- chlorinated monoclinic HfO2(-111), with 9.2 Cl per nm², reaction Hf* + 4 Cl* + HCOOH(g) → Hf vacancy + HfCl3(HCOO)(g) + HCl(g) at a top Hf atom (originally bonded to 4 O and 3 Cl), 1.31 nm² cell: r²SCAN+rVV10 (remark: this method missed its lab check on which materials etch; includes the strain of a crowded layer; may include a rearrangement of the surface) overall reaction energy per atom removed 1.61 eV
- glassy AlOF, reaction Al* + 3 F* + 2 PMe3(g) → Al vacancy + AlF3(PMe3)2(g) at a top Al atom (originally bonded to 4 F and 2 O), rebuilt surface geometry, in-plane cell area 1.39 nm²: RPBE//r²SCAN+rVV10 (remark: not checked against measurements; one site of one small amorphous model) overall reaction energy per atom removed 1.44 eV